Computed values

According to GW (G₀W₀@PBEsol), ordered WS1.5Se0.5 [No. 156] has a computed electronic band gap of 1.16 eV. At the DFT-PBE level, ordered Zr0.25Ti0.75Si [No. 6] (-1.2% biaxial strain parallel to (100)) shows a lattice parameter a of 5.131 Å, a unit-cell parameter b of 3.643 Å, a lattice parameter c of 6.594 Å, a density ρ of 4.677 g/cm³, an average distance from each atom to its closest neighbor of 2.501 Å and a distance from silicon to the closest atom in its first coordination shell of 2.401 Å. According to DFT-PBEsol, ordered Sc0.75Ga0.25N [No. 166] has a computed electronic band gap of 0.26 eV. At the DFT-PBE level, a 2D sheet of AsP (remark: doubtful: it includes the strain energy of another functional's geometry) shows a formation energy from the elements of 0.06 eV per atom. According to RPBE, a 2D sheet of HfSSe has a formation energy from the elements of -1.43 eV per atom. At the MACE-MPA-0+D3(BJ) (machine-learned potential) level, Sc4YN5 [No. 166] (uniaxial strain ∥ [0001]: +1%) shows a strain-induced change in total energy of 1.461 meV atom⁻¹ and a uniaxial stress (tension positive) of 3.950 GPa. At the DFT (r2SCAN) level, BaSrHfTiO6 [F-43m] (remark: without LO-TO splitting) shows a maximum zone-center phonon frequency (no LO-TO splitting) of 822 cm⁻¹. At the DFT (r2SCAN) level, PtK2C2 [No. 164] (remark: doubtful) shows a hole effective mass (harmonic mean over directions) of 0.468 m0. According to DFT (r2SCAN), AlIn2P2As [No. 156] has a V/N of 24.7 Å3/atom. At the DFT-PBEsol level, ordered Si0.5Ge0.5 [No. 156] shows a lattice parameter a of 3.909 Å, a lattice parameter c of 12.84 Å, a density ρ of 3.937 g/cm³, an average distance from each atom to its closest neighbor of 2.391 Å, a distance from germanium to the closest atom in its first coordination shell of 2.385 Å and a maximum first-shell bond length around germanium of 2.418 Å. According to PET-OMAD-S (machine-learned potential), GaTi2C MAX phase [No. 194] (under +5.4% shear between [0001] and [11-20]) has a strain-induced change in total energy of 12.46 meV atom⁻¹ and a shear stress of 5.435 GPa. According to PET-OMat-S (machine-learned potential), CoMgO2 [No. 166] has an arithmetic mean of the Voigt and Reuss shear moduli of 102.3 GPa, a VRH Young's modulus of 248.5 GPa, a second-order elastic constant C11 of 289.6 GPa, a second-order elastic constant C12 of 78.11 GPa, a second-order elastic constant C13 of 66.51 GPa and a second-order elastic constant C33 of 301.0 GPa.